Formula, Symmetry, Case, Functional, Result
CdInGaSe4, I-4, -4.5% biaxial strain in the (110) plane, DFT (PBEsol), volume per atom 25.5 Å³ per atom
TaBiCs4Cl12, R-3m, +1% (0001) biaxial strain, WC, harmonic average of the effective mass of holes over crystal directions 3.612 m_0